First-principles data

formula & symmetry & case & method & remark & surface energy [J/m²] \\
\hline
Mg$_4$Pt$_2$GaSi(11-20) surface & #187 & 8.6 Å thick film & r2SCAN meta-GGA & - & 1.20 \\
CaCdPH(11-20) surface & #186 & 6.3 Å thick film & r2SCAN+D3(BJ)-ATM & doubtful: it includes the strain energy of another functional's geometry & 0.88 \\
tetragonal cesium pertechnetate(001) surface & - & 7.0 Å thick film & DFT-LDA & - & 0.25 \\
Hf2AlN & R-3m & (11-20) surface, 9.5 Å film & HSE06 hybrid DFT & doubtful: it includes the strain energy of another functional's geometry & 2.01 \\
Y$_6$PtZn$_5$(010) surface & #65 & 7.4 Å thick film & r2SCAN+SOC & doubtful: it includes the strain energy of another functional's geometry & 1.21 \\
Ag$_8$Al(100) surface & #139 & 4.3 Å thick film & PET-OMAD-S (machine-learned potential) & - & 1.26 \\
NaTlO$_2$(101) surface & #141 & 8.5 Å thick film & r2SCAN+D3(BJ) & - & 0.80 \\
Au$_2$SnSb(10-10) surface & #166 & 11.7 Å thick film & DFT (PBEsol) & doubtful: the cell, or its vacuum, may be too small for this result & 0.72 \\
Heusler TiNi$_2$Ga(110) surface & #225 & 8.2 Å thick film & SevenNet-l3i5 (machine-learned potential) & - & 1.33 \\
BaMg$_5$Ga$_2$(010) surface & #71 & 12.2 Å thick film & mBEEF & doubtful: it includes the strain energy of another functional's geometry & 0.71 \\
CaRu2GeAs & I4mm & (100) surface, 8.4 Å film & vdW-DF3-opt2 & doubtful: it includes the strain energy of another functional's geometry & 1.80 \\
BaRhPt$_2$Ga$_4$(10-10) surface & #166 & 3.7 Å thick film & HISS & doubtful: it includes the strain energy of another functional's geometry & 1.17 \\
Rh$_2$CuAl$_8$(010) surface & #12 & 6.8 Å thick film & DFT-LDA & doubtful: it includes the strain energy of another functional's geometry & 1.37 \\
Au$_4$Cu$_5$Zn(010) surface & #12 & 7.7 Å thick film & PET-OMat-S (machine-learned potential) & - & 1.15 \\
ZrSnO$_4$(001) surface & #15 & 7.6 Å thick film & HSE06 hybrid DFT & - & 1.14 \\
MgSc$_2$Pd$_4$Sn(11-20) surface & #166 & 11.4 Å thick film & DFT (PBEsol) & - & 1.32 \\
K2NiF4-type Ca2SiO4 & I4/mmm & (001) surface, 17.4 Å film & r2SCAN meta-GGA & - & 0.90 \\
Hf$_2$PdNi$_3$Al$_2$(11-20) surface & #156 & 6.1 Å thick film & r2SCAN+rVV10 & - & 2.41 \\
Y$_2$Sc$_2$CSb$_2$(100) surface & #139 & 4.4 Å thick film & HSE06 hybrid DFT & doubtful: it includes the strain energy of another functional's geometry & 1.13 \\
W3MoCr2 & P4/mmm & (110) surface, 8.6 Å film & PET-OMat-S (machine-learned potential) & - & 3.05 \\
Sr$_3$NiAu(110) surface & #12 & 12.0 Å thick film & DFT (PBEsol) & - & 0.67 \\
MgCd$_2$Se$_3$(10-10) surface & #164 & 13.7 Å thick film & PET-OMAD-S (machine-learned potential) & - & 0.59 \\
Cs$_2$Tl$_3$Cl$_5$(100) surface & #12 & 13.3 Å thick film & DFT (PBEsol) & - & 0.21 \\
ZrTa$_2$Nb$_3$(110) surface & #123 & 7.0 Å thick film & AM05 & doubtful: it includes the strain energy of another functional's geometry & 2.36 \\